First-principles data

formula; system; method; remark; result
2×1 reconstruction of the clean Si(001) surface; "reaction PCl3(g) → PCl2* + Cl* (dissociative adsorption; the two halves go to opposite ends of two neighbouring dimers) at whichever two nearby dimer atoms give the lowest path (bare Si and bare Si), surface cell area 2.36 nm²"; rev-vdW-DF2//r2SCAN+rVV10; not checked against measurements; "binding energy before reaction (negative if bound) -0.82 eV; reaction energy with the separated reactants as the zero of energy, to the product -2.66 eV; energy change from the separated reactants to the product, at the best site located -2.88 eV"
(2×1) Si₀.₅Ge₀.₅(100) with one hydrogen atom chemisorbed on each atom of the surface dimers; "etch step (*Si)2Si(OH)2 + H2O(g) → (*Si)Si(OH)3 + *SiH (H2O breaking the Si-Si back bond; once the site has reacted with 1 H2O), attack on the 2.36 Å bond of Si, initial distances to O, O, Si and Si of 1.64, 1.65, 2.36 and 2.36 Å respectively, 1.22 nm² slab cell"; r2SCAN+rVV10; "not checked against measurements; one random arrangement of the alloy"; "binding energy of the reactant to the surface (negative if bound) -0.53 eV; product energy minus the sum of the isolated reactant energies -0.94 eV"
α-cristobalite SiO₂(101) surface with 4.9 single silanols/nm²; "etch step (*O)2ZrF2 + H2O(g) → (*O)ZrF2(OH)···*OH (H2O adding across the Zr-O back bond; once the site has reacted with 1 HF; Zr in place of the reacting Si atom; the site also has a dative bond to *OH), 1.63 nm² supercell"; RPBE//r2SCAN+rVV10; not checked against measurements; "binding energy of the reactant to the surface (negative if bound) -0.40 eV; product energy minus the sum of the isolated reactant energies 0.29 eV; relative energy of the product at the best site found (separated reactants as zero) 0.27 eV"
NH₂/NH-terminated β-Si₃N₄(0001) (6.0 NH₂/nm², 6.0 NH/nm²); "etch step (*N)2(*NH)SiF + H2O(g) → (*N)2SiF(OH)···*NH2 (H2O adding across the Si-N back bond (to *NH); biaxially strained by +4%), 1.62 nm² supercell"; HSE06-D3(BJ)//r2SCAN+rVV10 with a ωB97M-V cluster correction; not checked against measurements; "binding energy of the reactant to the surface (negative if bound) -0.40 eV; product energy minus the sum of the isolated reactant energies 0.52 eV"